Simulation summary

PBE0 gives cubic Ba₂MgH₆ [Fm3̄m] a theoretical widest gap near the Fermi level of 4.110 eV and a theoretical gap between filled and empty levels of 4.110 eV.
hybrid DFT (HSE06) predicts that the (112̄0) surface of rhombohedral RbLaSe₂ [R3̄m] (4.4 Å thick film) has an electron affinity of 1.88 eV.
DFT (r2SCAN) gives Si substituting for Al (site 2 of 5) in tetragonal La₂AuAl₇ [P4mm] (1 of 28 replaced) a substitution energy of 0.14 eV.
hybrid DFT (HSE06) gives Zn substituting for Al in calcium titanate-type MgAl₂O₄ (1 of 20 replaced) a lattice constant a of 2.783 Å, a lattice constant b of 9.202 Å, a lattice constant c of 9.365 Å, a mean distance from the doped site to its 6 nearest neighbours of 2.048 Å and a change in volume per atom of 0.921 %.
DFT (r2SCAN) predicts that the (100) surface of tetragonal Li₂RaSiS₄ [I4̄2m] (6.6 Å thick film) has a surface energy of 0.46 J/m².
BEEF-vdW predicts that a neutral Sn vacancy in tetragonal FeCoSn₄ [I422] (24-atom supercell) has a density of states within about 0.4 eV of the Fermi level of 0.748 states/eV per atom, a spin polarisation near the Fermi level of -36.28 % and a largest spin moment on one atom of 2.104 μB.
r²SCAN+D3(BJ)-ATM predicts that S substituting for Se (6-fold site) in Sb2Se2Te [R3m] (1 in 14) has a theoretical widest gap near the Fermi level of 0.562 eV and a theoretical gap between filled and empty levels of 0.562 eV.
PET-OMat-S (machine-learned potential) predicts that cubic ZrFeNi₄ [F4̄3m] has a formation energy of -0.28 eV per atom.
HSEsol predicts that rhombohedral Zr₂GaN [R3̄m] has a density of states within about 0.4 eV of the Fermi level of 0.304 states/eV per atom.
DFT (LDA) predicts that the (112̄0) surface of WC-type HfS (11.7 Å thick film) has a density of states within about 0.2 eV of the Fermi level of 0.676 states/eV per atom.
rev-vdW-DF2 predicts that a 2D form of monoclinic Mo₃S₂Se₃Te [Cm] (1 ML) (remark: doubtful) has an ionization energy of 5.14 eV.
optB88-vdW gives Mo substituting for Pd in L12 Pd₃Sn [Pm3̄m] (1 of 24 replaced) (remark: doubtful: it includes the strain energy of another functional's geometry) a substitution energy of 2.07 eV.
hybrid DFT (HSE06) gives B24C5As [Cm] (middle pair) (remark: doubtful: it includes the strain energy of another functional's geometry) an interaction energy of the pair (negative for attraction) of 0.040 eV.
DFT (r2SCAN) gives the (110) surface of orthorhombic ordered Cd₀.₅Zn₀.₅O [Cmc2₁] (9.1 Å thick film) (remark: doubtful: the cells may differ in a second way, such as a distortion that only some of them made, so their differences needn't come from the stated change) an electron affinity of 4.98 eV.
HSEsol gives the (110) surface of tetragonal Mg₄CuO₅ [I4/mmm] (4.2 Å thick film) (remark: doubtful: this k-mesh is coarse for a metal) an ionization energy of 5.63 eV.
r²SCAN+D3(BJ)-ATM predicts that the (110) surface of Ca2V2O7 [C2/m] (16.7 Å film) has a surface energy of 0.71 J/m².
MACE-MPA-0 (machine-learned potential) gives YVN2 [P63/mmc] (remark: without LO-TO splitting) a highest zone-center phonon of 555 cm⁻¹.
DFT-PBEsol predicts that W substituting for Hg in stannite Cu2HgSiTe4 [I-42m] (1 in 4) (remark: doubtful: the moment doesn't fit the electron count, so bands are partly filled on this k-mesh) has a net spin moment of the cell of 1.642 μB and a largest spin moment on one atom of 0.823 μB.
r²SCAN+rVV10 gives HgZn2S2Se [R3m] a theoretical widest gap near the Fermi level of 0.478 eV and a theoretical gap between filled and empty levels of 0.478 eV.
r²SCAN+D3(BJ) gives Hf4Ni4Bi3Sb [Fmm2] (remark: doubtful: the average over energy may be far from the value at the Fermi level itself, and can even change the other way) a density of states within about 0.4 eV of the Fermi level of 0.544 states/eV per atom.
DFT (r2SCAN) predicts that a neutral Ir vacancy in tetragonal IrCuIn₄ [P4/mmm] (24-atom supercell) has a density of states within about 0.4 eV of the Fermi level of 0.424 states/eV per atom.
DFT (r2SCAN) gives monoclinic W₂Co₂NiRh [C2] a volume of 12.6 Å³ per atom.
optB88-vdW gives tetragonal Y₂Pd₃RhGe₄ [P4̄m2] a density of states within about 0.4 eV of the Fermi level of 0.505 states/eV per atom.
DFT (r2SCAN) gives a neutral S-on-Te antisite in MoSTe [P-6m2] (54-atom cell, from the pure elements) (remark: doubtful: it includes the strain energy of another functional's geometry) a formation energy of -1.48 eV.